Within DFT-r2SCAN, Ba2HCl2F (P4/nmm, no. 129) is found to have a distance to the next valence band of 0.00 eV.